DFT results

At the PBE0 level, ordered Sn0.25Si0.25Ge0.5 [P-4m2] (remark: doubtful) shows a calculated lowest direct band-gap energy E_dir of 1.386 eV.